| Formula | Case | Method | Remark | Result |
|---|---|---|---|---|
| WC (10$\bar{1}$0) [P$\bar{6}$m2]/GaN (100) [F$\bar{4}$3m] | - | r²SCAN+rVV10 | - | shortest distance across the interface 1.39 Å; interfacial dipole -1.55 eV |
| YP (100) [Fm$\bar{3}$m]/Si (100) [Fd$\bar{3}$m] | - | r²SCAN+rVV10 | - | shortest distance across the interface 2.29 Å; interfacial dipole -0.58 eV |
| Y dopant on the interfacial Ti site of the Ti$_5$Si$_3$(10$\bar{1}$1)/Si(001) contact | 1.69·10¹⁴ at./cm² | r²SCAN | an idealized interface; this method failed its lab check | n-type Schottky barrier Φ$_{Bn}$ 0.06 eV; p-type SBH 0.72 eV |
| Li$_2$Se (110) [Fm$\bar{3}$m]/CsPbBr$_3$ (110) [Pm$\bar{3}$m] heterostructure | - | r²SCAN+rVV10 with HSE06 band edges | - | valence band offset of Li$_2$Se with respect to CsPbBr$_3$ -0.62 eV |
| Co-terminated CoSi (111) (FeSi structure)–Au (111) interface | - | r²SCAN+rVV10 | - | W$_{sep}$ 2.53 J/m2; metal–substrate work of adhesion W$_a$ (not exceeding 2σ_metal) 2.45 J/m2; interface spacing 1.61 Å |
| C2/m Ca3V2O8(100) on Pnnm FeSe2(001) | - | r²SCAN+rVV10 | - | W$_{sep}$ 1.23 J/m2; shortest distance across the interface 1.91 Å; interfacial dipole -1.17 eV |
| Sr$_3$P$_4$ (110) [Fdd2]/AlAs (110) [F$\bar{4}$3m] | - | r²SCAN+rVV10 | - | W$_{sep}$ 0.79 J/m2; shortest distance across the interface 2.36 Å; interfacial dipole -1.19 eV |
| GaSb (110) [F$\bar{4}$3m]/Dy$_2$O$_3$ (110) [Ia$\bar{3}$] heterostructure | - | r²SCAN+rVV10 with HSE06 band edges | 4f levels left out | valence band offset of GaSb with respect to Dy$_2$O$_3$ 2.64 eV; conduction band offset of GaSb with respect to Dy$_2$O$_3$ -2.23 eV |
| crystalline Ag on amorphous HfO2 with 2 O/nm² between them | - | r²SCAN with HSE06 band edges | a learned potential made the glass; doubtful | p-type Schottky barrier height 2.607 eV |
| Hf3Rh5 on InAlAs2(001) | - | r²SCAN with HSE06 band edges | this method failed its lab check | n-type Schottky barrier height 0.46 eV; p-type Schottky barrier height 0.90 eV |
| Ge (111) contacted by ErAu | - | r²SCAN with HSE06 band edges | this method failed its lab check; 4f levels left out | n-type Schottky barrier height 0.39 eV; p-type Schottky barrier height 0.26 eV |
| diamond (110) contacted by TaAl$_3$ | - | r²SCAN | - | interfacial energy 3.60 J/m2 |
| LaScO$_3$ (001) [Pnma]/RuAl (110) [Pm$\bar{3}$m] | - | r²SCAN+rVV10 | this method missed its lab check | ion-clamped dielectric constant of the film perpendicular to its plane 4.73 |
| Ti$_5$Si$_3$ (10$\bar{1}$0) [P6$_3$/mcm]/MgTe (11$\bar{2}$0) [P6$_3$mc] Schottky contact | - | r²SCAN+rVV10 with HSE06 band edges | this method failed a lab check: a barrier's change between two metals on one substrate | n-type Schottky barrier height 1.23 eV; p-type Schottky barrier height 1.89 eV |
| crystalline TaV on HfO$_2$, interfacial oxygen 4.5 nm⁻² | - | r²SCAN | a learned potential made the glass | work function Φ of the detached electrode 5.073 eV; unrelaxed W$_{sep}$ 4.080 J/m2 |
| diamond (100) contacted by Ti$_3$Pd$_5$ | - | r²SCAN with HSE06 band edges | this method failed its lab check | n-type Schottky barrier height 3.63 eV; p-type Schottky barrier height 1.66 eV |